Calculated properties

In experiments on Cd (phase not stated), the mean surface energy is 0.675 J/m² (563 to 573 K). Calculations on a (0001) slab of hcp Cd (space group P63/mmc) (7.9 Å film) with DFT-PBEsol yield a surface energy per unit area of 0.39 J m-2.

In the lab, Ag (Fm-3m) shows a mean surface energy of 1.14 J/m² (crystal-vapor). With RPBE, we obtain for the (0001) surface of hcp Ag (space group P63/mmc) (9.4 Å film) (remark: doubtful: it includes the strain energy of another functional's geometry) a surface energy per unit area of 0.60 J m-2.